Computed values

At the rev-vdW-DF2 level, the band of the umbrella of CH3 bonded to N (mixed with the antisymmetric deformation of CH3 bonded to Si; 2 modes per cell) at the reacting site after the step SiMe3(NMe2) → SiMe3* + NMe2* on bare Rh(111) (1.0 nm² cell) (remark: such values missed their lab check in r2SCAN+rVV10; the product may have lower forms) shows an intensity-weighted average harmonic wavenumber of 1394 cm⁻¹. At the rev-vdW-DF2 level, the band of the antisymmetric C-H stretch of CH3 bonded to Si (6 modes per cell) at the reacting site before the step O-H* + HfCl4 → O-HfCl3* + HCl on α-cristobalite SiO₂(101) with 2.4 trimethylsilyl-capped oxygen atoms and 2.4 OH groups per nm² (slab model with a cell area of 1.6 nm²) (remark: such values missed their lab check in r2SCAN+rVV10; one of several forms of this termination) shows an intensity-weighted average harmonic wavenumber of 3021 cm⁻¹. According to r2SCAN, N on O's site next to a vacancy of O in cubic Y2O3 (Ia-3) (charge -1, C1 symmetry, local vibrational mode: the only one) (remark: its lab check passed, but had no case like this; may lie within the host's longitudinal optical band) has a harmonic vibrational wavenumber of 626 cm⁻¹. According to r²SCAN+rVV10, the band of the rock of NH2 bonded to Hf (one mode per cell) at the reacting site after the step N-HfCl(NH2)2* + NH3 → N-Hf(NH2)3* + HCl (earlier: HfCl4 binds at N-H and loses Cl as HCl, then NH3 replaces the grafted group's Cl with NH2, releasing HCl (twice)) on β-phase Si₃N₄ (0001) surface with areal densities of 6.0 NH₂/nm² and 6.0 NH/nm² (slab model with a cell area of 1.5 nm²) (remark: such values missed their lab check in r2SCAN+rVV10; the product may have lower forms; less sure, as it couples to atoms that were held) has an ω_harm of 635 cm⁻¹. At the PBEsol level, the band of the bend of SiH bonded to two Cl and Si (the lower in wavenumber of 2 such; one mode per cell) at the reacting site after the step SiH2Cl2(g) → SiHCl2* + H* (at an adatom and the nearest rest atom (bare Si and bare Si)) on 2×2 adatom structure of clean Si(111) (slab model with a cell area of 1.5 nm²) (remark: the product may have lower forms) shows an ω_harm of 693 cm⁻¹. At the r²SCAN+rVV10 level, the band of the bend of OH bonded to Ga (mixed with the rock of CH3 bonded to Si; the lower in wavenumber of 2 such; 2 modes per cell) at the reacting site after the step O-H* + SiMe3(NMe2) → O-SiMe3* + HNMe2 on GaAs(110), with one OH on each top Ga and one H on each top As (1.4 nm² cell) (remark: the product may have lower forms) shows an intensity-weighted average harmonic wavenumber of 835 cm⁻¹. At the r²SCAN+rVV10 level, the band of the antisymmetric deformation of CH3 bonded to three Mo (the higher in wavenumber of 2 such; one mode per cell) at the reacting site after the step NMe2* → NMe* + CH3* (earlier: NMe2 is adsorbed alone) on clean (110) surface of molybdenum (slab model with a cell area of 1.1 nm²) (remark: such values missed their lab check in r2SCAN+rVV10; the product may have lower forms) shows an ω_harm of 1334 cm⁻¹ and a harmonic frequency of the deuterated isotopologue (D replacing H) of 966 cm⁻¹. At the rev-vdW-DF2 level, the band of the Zr-Cl stretch of Cl bonded to Zr (one mode per cell) at the reacting site after the step O-ZrCl3* + H2O → O-ZrCl2(OH)* + HCl (earlier: ZrCl4 binds at O-H and loses Cl as HCl) on amorphous InGaZnO4 with 6.9 OH per nm² (1.2 nm² cell) (remark: such values missed their lab check in r2SCAN+rVV10; one small patch, and a learned potential made the glass; other bonds also changed, which the equation doesn't show; the product may have lower forms) shows an ω_harm of 390 cm⁻¹. At the HSE06 at r²SCAN's lattice level, P on N's site next to a vacancy of N in wurtzite GaN (P63mc) (charge +3, Cs symmetry, local vibrational mode: the highest of 3, in a phonon gap) (remark: its lab check passed, but had no case like this) shows a harmonic vibrational wavenumber of 510 cm⁻¹. According to PBEsol, the band of the rock of CH3 bonded to Pt (mixed with the bend of CH bonded to two C and Pt; 5 modes per cell) at the reacting site after the step Pt(MeCp)Me3 → Pt(MeCp)Me2* + Me* on bare Ir(111) (1.0 nm² cell) (remark: such values missed their lab check in r2SCAN+rVV10; other bonds also changed, which the equation doesn't show; the product may have lower forms) has an intensity-weighted average harmonic wavenumber of 782 cm⁻¹. At the rev-vdW-DF2 level, the band of the umbrella of CH3 bonded to Al (one mode per cell) at the reacting site after the step SiMe3* → SiMe2* + Me* (earlier: SiMe3(NMe2) dissociates at its bond to NMe2) on clean (111) surface of aluminum (slab model with a cell area of 1.1 nm²) (remark: such values missed their lab check in r2SCAN+rVV10; the product may have lower forms) shows an ω_harm of 1156 cm⁻¹. At the HSE06 level, Bi on Ge's site next to N on Ge's site in diamond-cubic Ge (Fd-3m) (at the measured lattice, charge 0, C3v symmetry, local vibrational mode: the only one, 2-fold degenerate) shows a harmonic vibrational frequency (64-site supercell, single k-point) of 586 cm⁻¹. According to PBEsol, the band of the bend of OH bonded to two Hf (the 3rd highest in wavenumber of 4 such; one mode per cell) at the reacting site after the step O-H* + SiCl4 → O-SiCl3* + HCl on hydroxylated m-HfO₂(1̄11) with 2.3 terminal and 2.3 bridging OH groups per nm² (slab model with a cell area of 1.3 nm²) (remark: such values missed their lab check in r2SCAN+rVV10; the product may have lower forms; less sure, as it couples to atoms that were held) has an ω_harm of 939 cm⁻¹. At the r2SCAN level, Ga_Sn–N_O in tetragonal rutile tin dioxide (charge +4, C1 symmetry, further mode above the host's phonon bands: the 2nd highest of 2, largest on an O with 1 Ga and 2 Sn as neighbours) shows a harmonic vibrational wavenumber of 797 cm⁻¹. According to r²SCAN+rVV10, the band of the O-H stretch of hydrogen-bonded OH bonded to two Al (one mode per cell) at the reacting site before the step Ru(chd)(CO)3 → Ru(chd)(CO)2* + CO (chd = 1,3-cyclohexadiene) on hydroxylated α-Al2O3(0001), with 15.3 bridging OH per nm² (1.4 nm² cell) (remark: such values missed their lab check in r2SCAN+rVV10) has an ω_harm of 3584 cm⁻¹ and a harmonic frequency of the deuterated isotopologue (D replacing H) of 2609 cm⁻¹. At the RPBE at r²SCAN's lattice level, O on P's site in zinc-blende InP (F-43m) (charge +1, Td symmetry, local vibrational mode: the only one, 3-fold degenerate, in a phonon gap) (remark: its lab check passed, but had no case like this) shows a harmonic vibrational frequency (64-site supercell, single k-point) of 263 cm⁻¹. According to rev-vdW-DF2, the band of the skeletal bend at N bonded to two C, Ru and Ti (the lower in wavenumber of 2 such; one mode per cell) at the reacting site after the step Ti(NMe2)4 → Ti(NMe2)3* + NMe2* on (2×2)-O/Ru(0001), 0.25 ML in hcp hollow sites (slab model with a cell area of 1.0 nm²) (remark: such values missed their lab check in r2SCAN+rVV10; the product may have lower forms) has an ω_harm of 446 cm⁻¹. According to rev-vdW-DF2, the band of the rock of CH3 bonded to N (mixed with the antisymmetric N-C stretch of CH3 bonded to N; the lower in wavenumber of 2 such; 9 modes per cell) at the reacting site after the step O-H* + Hf(NMe2)4 → O-Hf(NMe2)3* + HNMe2 on OH-terminated 4H-SiC(0001) (one OH per surface Si atom) (slab model with a cell area of 1.0 nm²) (remark: an idealized termination; the product may have lower forms) has an intensity-weighted average harmonic wavenumber of 1088 cm⁻¹. At the rev-vdW-DF2 level, the band of the Ru-C stretch of C bonded to O, Ru and two W (the lower in wavenumber of 2 such; one mode per cell) at the reacting site after the step Ru(dmbd)(CO)3 → Ru(dmbd)(CO)2* + CO* (dmbd = 2,3-dimethylbutadiene) on bare W(110) (1.1 nm² cell) (remark: such values missed their lab check in r2SCAN+rVV10; the product may have lower forms) shows an ω_harm of 446 cm⁻¹. According to r²SCAN+rVV10, the band of the La-O stretch of O bonded to Hf and two La (mixed with the Hf-Cl stretch of Cl bonded to Hf; one mode per cell) at the reacting site after the step HfCl4 → HfCl3* + Cl* on bare La₂O₃(0001) in its hexagonal phase (slab model with a cell area of 1.2 nm²) (remark: such values missed their lab check in r2SCAN+rVV10; other bonds also changed, which the equation doesn't show; the product may have lower forms; less sure, as it couples to atoms that were held) has an ω_harm of 335 cm⁻¹. At the RPBE at r²SCAN's lattice level, Mg on Zr's site next to Si on Zr's site in monoclinic ZrO2 (P21/c) (charge -2, C1 symmetry, local vibrational mode: the 2nd highest of 3, mainly a stretch of O-Si) (remark: its lab check passed, but had no case like this; the structure may be metastable in r2SCAN) shows a harmonic vibrational wavenumber of 878 cm⁻¹. At the r²SCAN+rVV10 level, the band of the Mo-O stretch of O bonded to Mo (one mode per cell) at the reacting site after the step MoO2Cl2 → MoO2Cl* + Cl* on bare (001) surface of monoclinic WO₃ (slab model with a cell area of 1.1 nm²) (remark: such values missed their lab check in r2SCAN+rVV10; the product may have lower forms) shows an ω_harm of 1034 cm⁻¹.